Calculated properties

According to r2SCAN on HSE06 geometries, C_N-B_Si in β-silicon nitride (P6_3/m) (charge -1, spin 1/2, on the N site with 3 Si at a mean 1.73 Å, about Cs symmetry, nucleus: N with 3 Si at 1.72 to 1.74 Å, 2.92 Å from the atom with the most spin, mean of 2 alike) (remark: in a test radical the isotropic part was over 25% off the all-electron value) has an isotropic ¹⁴N hyperfine coupling a of 2.94 MHz and an axial ¹⁴N hyperfine coupling b (A∥ = a + 2b) of 0.82 MHz.